Calculated properties

## pristine Si(100) in the p(2×2) asymmetric-dimer structure, one impact of a neutral 25 eV Br atom, incidence ⊥ surface, top-layer Si 1.79 Å off the incident axis, another Si 0.84 Å off it at depth 1.4 Å, slab T = 0 K, depth from the top host atom (+ below, − above)
r²SCAN molecular dynamics results
remark: one trajectory, not a mean
projectile kinetic energy at 1.1 fs: 25.64 eV
projectile kinetic energy at 9.1 fs: 26.10 eV
projectile kinetic energy at 17 fs: 26.81 eV
projectile kinetic energy at 24.8 fs: 27.32 eV
projectile kinetic energy at 32.6 fs: 25.36 eV
projectile kinetic energy at 38.5 fs: 21.76 eV

## reconstructed β-Si3N4(0001) surface, free of adsorbates, one impact of a neutral 25 eV He atom, projectile launched perpendicular to the surface, aimed to miss nitrogen 0.8 Å deep by 1.78 Å and silicon 1.9 Å deep by 0.46 Å, 0 K substrate, depths taken from the highest host atom, negative above it
r²SCAN molecular dynamics results
remark: the pseudopotentials make the closest collision's repulsion too low; one trajectory, not a mean
projectile kinetic energy at 11.3 fs: 11.76 eV
projectile kinetic energy at 13.9 fs: 15.24 eV
projectile kinetic energy at 21 fs: 14.17 eV
projectile kinetic energy at 28.6 fs: 15.27 eV
projectile kinetic energy at 35.6 fs: 16.43 eV
projectile kinetic energy at 42.5 fs: 16.50 eV